First-principles data

With r²SCAN, we obtain for SrCa<sub>5</sub>S<sub>6</sub> [C2/m, monoclinic] a nearest neighbours (Ca–S) of 2.81 Å and a nearest neighbours (Sr–S) of 2.94 Å.